LC-ωPBE-D3(BJ)/SMD//B3LYP-D4 gives aqueous H₂O₂/F⁻ oxidation of the edge SiF₂-Si bond on an H-terminated Si10 cage representing Si(100) (nonconcerted oxidation, 3 additional explicit H₂O, 1 M preformed etchant complex) (remark: this method missed its lab check) a Gibbs energy of the reactant complex relative to the separated reactants (25 °C) of 8.6 kJ/mol, a Gibbs energy of the first transition state relative to the separated reactants (Si-F forms, 25 °C) of 12.5 kJ/mol, a Gibbs energy of the intermediate relative to the separated reactants (adduct, 25 °C) of -10.0 kJ/mol, a Gibbs energy of the second transition state relative to the separated reactants (2 Si-O bonds form, Si-Si breaks, O-O breaks and 3 H transfers, 25 °C) of 80.8 kJ/mol and a Gibbs energy of the product complex relative to the separated reactants (25 °C) of -520.3 kJ/mol.
TASK on r²SCAN geometries predicts that Si₃Ge:V (P-4m2, [V] = 7.5×10²⁰ cm⁻³, 6.25% of Ge sites) (ordered alloy, neutral dopants in a periodic supercell, undoped r2SCAN lattice parameters, without SOC) (remark: not checked against measurements; the valence band edge is ill-defined) has a mean energy of the second-lowest majority-spin V d level in the valence band (above the valence band edge) of 0.000 eV, a bottom of the second-lowest majority-spin V d level in the valence band (above the valence band edge) of -0.140 eV, a top of the second-lowest majority-spin V d level in the valence band (above the valence band edge) of 0.100 eV, a filling of the second-lowest majority-spin V d level in the valence band of 7.0 % and a share on V of the second-lowest majority-spin V d level in the valence band of 82 %.
r2SCAN predicts that a Zn atom (bonded to 5 O; to 4 O without the defect; 2.67 Å from the defect) at interstitial H (charge -1; as a hydroxyl; nearest metals Zn at 2.5 Å, In at 2.5 Å, Zn at 2.6 Å, In at 2.7 Å and Zn at 2.7 Å) in a-InZnO (In:Zn = 1:3) (remark: such values missed their lab check; a learned potential made the glass; it may ionize in a larger cell; metals trap two of the electrons, and in HSE06 such forms are almost never as stable as charge +1) has a quadrupole coupling C_Q of ⁶⁷Zn of 26.2 MHz and a field-gradient asymmetry η of 0.35.
RPBE ΔSCF on r²SCAN+rVV10 geometries predicts that a surface Mo atom (bonded to 10 Mo, and to S of the adsorbate; level with the adsorbate-free surface's top heavy atom) beside reacted SF4 (split into S (on Mo) and 4 × F (on Mo)) on bare Mo(110) (coverage 0.89 per nm²) (remark: its lab check passed, but had no case like this; other products may be lower) has a core-level Mo 3d5/2 binding energy (from the Fermi level, calibrated to one measured line) of 227.75 eV and a core-level Mo 3d5/2 binding-energy shift (relative to the substrate's own line) of -0.14 eV.
PBE0-D3(BJ)/SMD//B3LYP-D4 gives aqueous-phase scission of the gallium–phosphorus bond in Ga(OH)₂(H₂O)-PH₂ (a molecular model for GaP) by H₃PO₄ (pathway with the entering group first bound to the metal, at 1 M etchant with 6 more explicit waters) (remark: this method missed its lab check; the change with temperature is unreliable; the metal has fewer neighbors than in many solids, so may react far more easily than its film; the metal may hold too few waters; ωB97M-V's barriers on metals are below measured ones) a log10 of the Eyring rate per bond in s⁻¹ (80 °C, 1 mol/L of etchant) of 4.4 and a log10 of the Eyring rate per bond in s⁻¹ (160 °C, 1 mol/L of etchant) of 5.9.
r²SCAN on HSE06 geometries gives Cl on C's site next to P on C's site in 4H-SiC [P63mc] (4H polytype, charge -1, spin 1/2, on the hexagonal site of C and the quasi-cubic site of C, about C1 symmetry, nucleus: Si with 4 C at 1.88 to 1.89 Å, 2.68 Å from the atom with the most spin) (remark: probably depends on the cell's size; rough, as it's sensitive to the k-mesh; the isotropic part lacks core polarization) an isotropic ²⁹Si hyperfine coupling a of -35.3 MHz and an axial ²⁹Si hyperfine coupling b (A∥ = a + 2b) of -1.70 MHz.
rev-vdW-DF2 predicts that HCHO adsorbed on O-precovered Ru(0001) with 11.8 O atoms per nm² (in-plane cell area 1.02 nm²) has a shortest bond from adsorbate C to surface Ru of 2.13 Å, a shortest bond from adsorbate O to surface Ru of 2.11 Å, a C-H bond length within the adsorbate of 1.10 Å and a C-O bond length within the adsorbate of 1.39 Å.
PBEsol predicts that the band of the rock of CH2 bonded to C and two Rh (one mode per cell) at the reacting site before the step Et* + H* → C2H6 (earlier: C2H6 dissociates at a bond to H) on clean Rh(111) (in-plane cell area of 1.0 nm²) (remark: such values missed their lab check in r2SCAN+rVV10) has a harmonic wavenumber of 526 cm-1.
ωB97M-V//r²SCAN+rVV10 predicts that the ligand transfer Cl* + Si(CH3)3(NMe2) → NMe2* + SiCl(CH3)3, which hands NMe2 to a top Mg atom (originally bonded to 5 Cl) on MgCl₂(10-14) facet (surface area of 1.56 nm² per cell) (remark: not checked against measurements) has an adsorption energy before reaction (negative if bound) of -1.18 eV, a reaction energy (from the separated reactants to the separated products) of 0.42 eV and a reaction energy (from the separated reactants to the adsorbed products, before desorption) of 1.04 eV.
r²SCAN+rVV10 gives the reaction Sb(CH3)3(g) → Sb(CH3)2* + CH3* (dissociative adsorption) at the two atoms of one dimer (bare As and bare As) on bare GaAs(001)-β2(2×4) (one of the top dimers, in-plane cell area 2.55 nm²) (remark: this method missed its lab check on barriers; a higher saddle may lie on the way; the adsorbed state is at another site) an activation barrier (from the adsorbed state) of 3.16 eV.
r²SCAN molecular dynamics gives the recoil ejection of HfCl from the surface of m-HfO₂(-111) (bare, then O exchanged for 2 Cl, 3.1/nm²) (HfCl (bridging ligands included) given a 25.31 eV kick normal to and out of the surface, 4 Hf-O, 1 Hf-Cl and 1 Cl-Hf bonds to the surface, Hf lying 2.33 Å below the top atom, 1.31 nm² lateral cell, 0 K, one MD run, desorbing fragment = kicked atoms with retained ligands, minus any that broke loose) a magnetic moment within the departing fragment's atomic spheres (at 10.63 fs) of 0.00 μB, a magnetic moment within the departing fragment's atomic spheres (at 22.72 fs) of 0.00 μB, a magnetic moment within the departing fragment's atomic spheres (at 35.86 fs) of 0.00 μB, a magnetic moment within the departing fragment's atomic spheres (at 49.74 fs) of 0.00 μB, a magnetic moment within the departing fragment's atomic spheres (at 64.61 fs) of 0.00 μB and a magnetic moment within the departing fragment's atomic spheres (at 81.33 fs) of 0.00 μB.
LDA predicts that a perovskite superlattice with SrTiO₃ and CaTiO₃ layered parallel to the (110) plane (2/2 cation-plane stacking, stress-free, P-1, pseudocubic a ≤ b) (remark: the same calculation in PBEsol on the r2SCAN+rVV10 structure missed its lab check) has an optical permittivity along a of 6.31, an optical permittivity along b of 6.30 and an optical permittivity along c of 6.26.
PW6B95-D3(BJ)//ωB97X-D3(BJ) gives the gas-phase reaction Ru(EtCp)(dmpd) + Si(NH2)4 → Ru(dmpd)(NH2) + Si(NH2)3(cyclo[C(CH2CH3)CHCHCHCH]) (second reactant: a molecular model of an amino group; surface modeled: silicon nitride; dmpd: 2,4-dimethylpentadienyl) (remark: not checked against measurements) a reaction enthalpy at 298 K of 307.8 kJ/mol.
rev-vdW-DF2 predicts that an ordered monolayer of the phosphonic acid C4H11O3P (R-PO(OH)2 → RPO3H* + H*, R = butyl, H* on a surface anion) on clean rutile TiO₂(110) (packing density 5.23 molecules/nm², 2 per supercell) (remark: this kind of calculation missed its lab check; sensitive to the slab's thickness; not every molecule is bonded to the surface; protons moved, so the layer isn't quite the equation's product) has a monolayer thickness (from the uncoated surface's top atom to the molecules', not counting H) of 7.4 Å.
rev-vdW-DF2 with HSE06 band edges predicts that a P dopant on an O site in α-NbO₂ [I4₁/a, No. 88] (Wyckoff position 16f, coordinated by 3 Nb at 2.04 Å on average, all Δμ = 0) (remark: a lower state may be missing; not checked against measurements) has a formation energy with Fermi level in mid gap of 5.84 eV and a most stable charge with Fermi level in mid gap of 1 e.
HSE06 gives an interstitial H atom adjacent to an Y dopant on a Zr site in m-ZrO₂ (charge +1, spin 1/2, about C1 symmetry, nucleus: Zr with 7 O at 2.06 to 2.31 Å, 2.13 Å from the atom with the most spin) (remark: a lower, rearranged state exists; the isotropic part is numerically unsure by about 3 MHz; the isotropic part lacks core polarization) an isotropic ⁹¹Zr hyperfine coupling a of 7.83 MHz.
LAK with a full core hole on r²SCAN geometries predicts that an O atom (neighbours Ga at 1.84 Å (which has 4 O), Ga at 1.90 Å (4 O), In at 2.11 Å (5 O); 2.45 Å from the defect) at an O vacancy (charge +2; the missing O was bonded to 2 In and 2 Ga; nearest metals Ga at 2.3 Å, In at 2.4 Å, Ga at 2.4 Å, In at 2.4 Å and Ga at 3.3 Å) in amorphous In-Ga oxide (In:Ga = 1:2) (1 eV broadening, energy scale calibrated to ZnO's measured peak) (remark: not checked against measurements; a learned potential made the glass) has a peak cross-section of the O K-edge absorption (1st of 4 peaks) of 0.78 Mb, a peak cross-section of the O K-edge absorption (2nd of 4 peaks) of 0.80 Mb, a peak cross-section of the O K-edge absorption (3rd of 4 peaks) of 0.85 Mb and a peak cross-section of the O K-edge absorption (4th of 4 peaks) of 0.79 Mb.
r2SCAN gives an O atom (bonded to 1 Ga and 3 Zn; 2.71 Å from the defect) at an O vacancy holding one H (charge +1; as H on metal; the missing O was bonded to 4 Zn; nearest metals Zn at 1.9 Å, Zn at 2.0 Å, Zn at 2.0 Å, Zn at 2.4 Å and Zn at 3.1 Å) in a-GaZnO (Ga:Zn = 1:5) (remark: not checked against measurements; a learned potential made the glass; without the cell's charged background, about 0.2 eV higher per unit of positive charge; with the core hole its sign may differ) an initial-state O 1s binding-energy shift (relative to its element's mean in the defect-free film) of -0.14 eV and an initial-state O 1s binding-energy shift (relative to the same atom without the defect) of -0.10 eV.
HISS gives a Si dangling bond backed by two Si and one O, with the dangling-bond Si swapped for B, near the HfSiO₄ interface on Si(001) (0.7 Å beneath the top (001) surface of Si in contact with HfSiO₄, interface 1) (remark: one site in one model; includes a wider rearrangement of the stack; not checked against measurements) a passivation reaction energy (negative if exothermic) exchanging atoms with α-rhombohedral B and Si (Fermi level at mid-gap of Si) of 1.40 eV.
rev-vdW-DF2 gives the reaction Mo(HI)(NH)I* → Mo(NH)I* + HI* on Mo/N-terminated β-Mo2N(001) a Mo-I distance in the transition state (breaking bond) of 3.39 Å, a magnitude of the transition state's imaginary frequency (rigid slab) of 28 cm-1, a net Bader charge on the adsorbate in the transition state of -0.66 e and a zero-point correction to the forward barrier of -0.02 eV.
r²SCAN+rVV10 gives the reaction Si-O + H2S → Si-SH + H-O of one molecule with one Si-O bond in porous organosilicate glass (SiCOH) with two methyl groups to three Si (modelled as Si27C18O45H54) (at one 1.63 Å bond picked for a low transition state, with the attacked Si bonded to 3 O and 1 C, and the leaving O to 2 Si at an angle of 144° to the bond) (remark: the glass is a bond-switching model; rough, as the saddle's unstable mode wasn't resolved) a zero-point correction to the transition-state energy (relative to the free gas and the empty glass) of 0.09 eV.
r²SCAN on r²SCAN+rVV10 geometries gives an O atom (in C12H10Co2O6; bonded to C, and to 2 Al of the surface; one of 2 alike) of reacted dicobalt hexacarbonyl tert-butylacetylene (rearranged) on clean Al(111) (adsorption density 0.91 nm⁻²) (remark: other products may be lower) a Bader charge of O (ground state) of -1.50 e, a Bader charge of O (with the core hole, counting its charge) of -0.92 e, an adsorbate's gain of Bader electrons with the core hole (which overstates the charge transfer) of 0.48 and a range of the initial-state O 1s shifts over the like atoms (highest less lowest) of 0.10 eV.
rev-vdW-DF2 on r²SCAN+rVV10 geometries gives the reaction Hf-O + H2 → Hf-H + H-O of one molecule with one Hf-O bond in amorphous phase of Hf₂Si₂O₅N₂ (for a single Hf–O bond of 2.17 Å chosen as representative, the attacked Hf having 6 O and 1 N nearest neighbours and the leaving O having 1 Si and 2 Hf, at 98° and 121° to the bond) (remark: barely checked against measurements; a learned potential made the glass; other bonds change too; probably about 0.2 eV too low, to judge by coupled cluster on molecules; the search is unsure in glasses with a metal; includes the molecule's move from another atom, where it may react more easily; the attacked bond doesn't fully break) an activation barrier (from the molecule's lowest state beside the bond) of 1.62 eV.
ωB97M-V/SMD//B3LYP-D4 gives the OH⁻-mediated aqueous cleavage, with N(CH₃)₄⁺, of the Si-Si bond of Si(OH)F-Si on a cage edge, in a ten-atom silicon cluster model capped with H mimicking a (100) face (associative mechanism, 3 additional explicit waters, preformed etchant complex at 1 mol/L) (remark: this method missed its lab check) a Gibbs energy of the product complex relative to the separated reactants (25 °C) of -124.3 kJ/mol.